Calculated properties

Q: What does HSE06@PBE give for an isolated sheet of CdPb3O4 (biaxially strained in plane by +1.6%) (remark: doubtful)?
A: The ionization potential is 5.13 eV.

Task: estimate the DFT-r2SCAN result for a sheet of Cu2WS4 (+1% biaxial strain in its plane).
Answer: ionization potential 5.88 eV

Q: What does PBE+D3(BJ)+SOC give for an isolated sheet of InS (indium monosulfide)?
A: The ionization potential is 6.31 eV.

Task: estimate the HSE06@PBE result for a sheet of WSSe.
Answer: ionization potential 5.53 eV

Q: What does DFT-HSE06 give for a sheet of TiSnS4 (-2% biaxial strain in its plane)?
A: The ionization potential is 6.80 eV.

Q: What does TPSS give for a sheet of Sb2Te3?
A: The ionization potential is 5.03 eV.

Q: What does DFT (LDA) give for an isolated sheet of ordered Sb2S1.5Se0.5Te (in-plane uniaxial ε = +2.4%, ⊥ shortest lattice translation) (remark: doubtful)?
A: The ionization potential is 5.39 eV.

Task: estimate the DFT (LDA) result for an isolated sheet of WTeSe.
Answer: ionization potential 5.13 eV

Task: estimate the optB88-vdW result for an isolated sheet of CaH4CdO4.
Answer: ionization potential 4.90 eV

Q: What does DFT-PBE give for an isolated sheet of In2Te3 (diindium tritelluride) (at the lattice parameters of Sb2Te3)?
A: The ionization potential is 4.85 eV.

Task: estimate the HSE06@PBE result for a sheet of BiSbTe3 (+1% biaxial strain in its plane).
Answer: ionization potential 5.38 eV

Q: What does DFT-r2SCAN give for an isolated sheet of BiSbSeTe2 (uniaxial strain εxx = +3%, x ∥ shortest lattice vector)?
A: The ionization potential is 5.36 eV.

Task: estimate the DFT (LDA) result for an isolated sheet of MoS2 (molybdenum(IV) sulfide) (biaxially strained in plane by +2.4%).
Answer: ionization potential 5.85 eV

Task: estimate the PBE0@PBE result for an isolated sheet of HgCl2 (mercury dichloride).
Answer: ionization potential 8.88 eV

Task: estimate the DFT-PBEsol result for a sheet of GeSe.
Answer: ionization potential 4.31 eV

Q: What does DFT-HSE06 give for an isolated sheet of ordered Hf0.5Ti0.5SSe (uniaxial strain εxx = +1.5%, x ∥ shortest lattice vector)?
A: The ionization potential is 6.06 eV.

Task: estimate the DFT-PBEsol result for a sheet of Cr2F3Cl3 (remark: doubtful).
Answer: ionization potential 6.21 eV

Task: estimate the DFT-PBE result for an isolated sheet of BiSbS3 (biaxially strained in plane by +1.6%) (remark: doubtful).
Answer: ionization potential 6.11 eV

Task: estimate the HSE06@PBE result for a sheet of PbCl2 (on the lattice of PbBr2).
Answer: ionization potential 7.87 eV

Task: estimate the PBE+U result for an isolated sheet of CrOI (remark: not the ground state).
Answer: ionization potential 4.88 eV

Task: estimate the DFT-PBEsol result for a sheet of BP.
Answer: ionization potential 5.16 eV

Q: What does DFT-PBE give for an isolated sheet of SbI3 (antimony triiodide)?
A: The ionization potential is 6.25 eV.

Q: What does HSE06@PBE give for an isolated sheet of CdI2 (cadmium(II) iodide)?
A: The ionization potential is 6.94 eV.

Task: estimate the DFT (LDA) result for a sheet of Pt3TeS2Se3 (+2% biaxial strain in its plane).
Answer: ionization potential 5.84 eV

Task: estimate the revTPSS result for an isolated sheet of ordered W0.5Mo0.5Te2 (biaxially strained in plane by -1.2%).
Answer: ionization potential 4.80 eV

Q: What does optB88-vdW give for a sheet of GeSnS4?
A: The ionization potential is 6.74 eV.

Task: estimate the PW91 result for an isolated sheet of AlP (aluminium phosphide).
Answer: ionization potential 5.38 eV

Q: What does DFT-HSE06 give for an isolated sheet of MoSe2 (molybdenum diselenide)?
A: The ionization potential is 5.75 eV.

Task: estimate the DFT-PBE result for a sheet of Zr2SnPtSe8 (-1.6% uniaxial strain along a shortest lattice vector).
Answer: ionization potential 5.28 eV

Task: estimate the DFT-PBE result for a sheet of GeBi2Te4 (+0.8% uniaxial strain in its plane, at right angles to a shortest lattice vector).
Answer: ionization potential 5.21 eV

Q: What does DFT-HSE06 give for an isolated sheet of SnO2 (stannic oxide)?
A: The ionization potential is 9.61 eV.

Q: What does DFT-PBE give for a sheet of GeBiSbTe4?
A: The ionization potential is 5.06 eV.